crystal, system, method, maximum Cl-Mo-O angle [degrees]
gaseous MoCl3(OEt)⁻, "quartet, anion of: trichloro(ethoxo)molybdenum", ωB97X-D3(BJ), 124